Computed values

At the the study of doping limits (r²SCAN+rVV10, against HSE06's band edges) level, rhombohedral SnCa₂SrTe₄ in R-3m shows an E_pin(p-type) − E_VBM of -0.35 eV and an n-type dopability limit below the conduction-band minimum (CBM) of 0.62 eV.

According to r²SCAN, triclinic TcMo₂In₁₇SbO₃₆ in P1 has an average volume per atom of 12.2 Å³/atom.

At the PBEsol level, triclinic FeCr₇Ti₂As₆S₂ in P-1 shows a ΔEf of -0.44 eV atom⁻¹.

According to r²SCAN+rVV10, tetragonal In₂CdTe₄ in P-42m has a B0 of 31 GPa.

According to scattering in proportion to the density of states in r²SCAN, hexagonal Al₃ScC₃ in P6₃/mmc (temperature: 300, doping: 20) has an n-type Seebeck coefficient S (n = 10²⁰ cm⁻³, T = 300 K, scattering rate ∝ DOS) of -95 uV/K and a Seebeck coefficient at 300 K and a hole concentration of 10²⁰ cm⁻³ (scattering rate proportional to the DOS) of 43 uV/K.

According to r²SCAN+rVV10, BaLa4Y3Sb3Te5 in P4/mmm has a mass density of 6.12 g cm⁻³, an energy above the lowest-energy combination of other phases of 83 meV per atom, a cohesion energy of 4.96 eV atom⁻¹ and a total DOS at the Fermi energy of 0.38 per eV per atom.

According to HSE06, tetragonal In₂AsP in I-42d has a magnetization M of 0.00 Bohr magnetons per atom.

According to r²SCAN, rhombohedral Ba₄Te₃ in R-3m has a B0 of 22 GPa.